Computed values

the (101) chromium mononitride surface (I4/m, no. 87) (film thickness 8.5 Å) was studied in SOGGA, where its workfunction equals 4.1 eV.